As measured, CuInSe2 (I-42d) has a band gap of 1.0 eV (chalcopyrite, direct). According to DFT-HSE06, chalcopyrite CuInSe2 [I-42d, #122] has a theoretical lowest direct bandgap of 0.765 eV.
According to PET-OMat-S (machine-learned potential), the (111) surface of PbF2 [Fm-3m] (6.8 Å film) has a γ_surf of 0.19 J/m^2.
According to revPBE+D3(BJ), the neutral point defect Ga_{Te} (site 1 of 2) in trigonal ordered GaTe0.5Se0.5 [P3m1, #156] (32-atom cell, from the pure elements) (remark: doubtful: it includes the strain energy of another functional's geometry) has an E_f of 2.12 eV.
At the DFT-PBEsol level, a (110)-oriented slab of FeRh (about 10 Å thick, with Al for the outermost Fe) shows a mean distance to the closest neighbouring atom of 2.542 angstrom, a thickness d from the bottommost to the topmost atom of 8.523 angstrom and a substituent–host nearest-neighbor distance in the film of 2.579 angstrom.
At the DFT (LDA) level, a freestanding sheet of ordered MoSe0.25S0.75Te (remark: doubtful) shows an electron affinity χ of 4.82 eV.
At the PW91 level, a neutral Li vacancy (site 2 of 2) in Li2TaNbO6 [R3] (40-atom cell) shows a theoretical maximum gap around the Fermi energy of 4.053 eV and a theoretical HOMO-LUMO energy gap ΔEHL of 0.000 eV.
At the PBE+D3(BJ) level, a freestanding sheet of beta-ClNZr (1 layer) shows a cleavage energy of 0.28 J/m^2.
According to PET-OMat-S+D3(BJ) (machine-learned potential), monoclinic ordered Cd0.8Hg0.2Te0.4Se0.6 [Cm, #8] has a bulk modulus K of 45 GPa.
According to DFT-PBE, a sheet of MoSTe [Cm] (2 layers) (remark: doubtful) has an IP of 4.49 eV.
At the DFT-HSE06 level, a (010) slab of orthorhombic As2In3P [Imm2, #44] (19.2 Å film) shows an IP of 5.28 eV.
At the DFT-PBE level, trigonal AlN3ScY [P3m1, #156] shows an electron effective mass of 0.29 mₑ.
According to DFT-PBE, a (100) slab of tetragonal CeFeSi [P4/nmm, #129] (4.0 Å film) has an electron affinity χ of 3.05 eV.